Simulation summary

HSE predicts that Ca substituting for La in Sr2LaTaO6 [P21/c] (1 in 4) (remark: doubtful: it includes the strain energy of another functional's geometry) has an energy of substitution of 3.9 eV.
rMS-RPBEl gives Sb substituting for P in RhP3 [Im-3] (1 in 24) an electronic density of states near the Fermi level (within about 0.4 eV) of 0.117 states/eV per atom.
r²SCAN predicts that a (001) slab of Ti5Co6Cu [Immm] (film thickness 12.1 Å) has an average nearest-neighbor distance of 2.436 angstrom, a geometric slab thickness excluding atomic radii of 10.51 angstrom and a shortest interatomic distance of 2.308 angstrom.
r²SCAN gives hafnium on the silver site (Hf_{Ag}) in delafossite AgInO2 [R-3m] (1 of 7 replaced) (remark: doubtful: differences from other cells or methods may come from unequal k-meshes, smearings or other settings) a maximum spin magnetic moment on a single atom of 0.115 Bohr magnetons.